| formula | system | functional | remark | minimum bond distance r_min(Zr–O) [Å] | length of the longest zirconium–oxygen bond [Å] | substrate–adsorbate bond distance d(Zr–O) [Å] |
|---|---|---|---|---|---|---|
| bare monoclinic-phase ZrO2 (-111) substrate | surface Zr atom (bonded to 5 O, and to O of the adsorbate; 1.0 Å below the adsorbate-free surface's top heavy atom) beside reacted tBuOH (split into C4H9O (on Zr) and H (on O)), at a coverage of 0.75/nm² | r2SCAN+rVV10 | other products may be lower | 2.05 | 2.24 | 2.00 |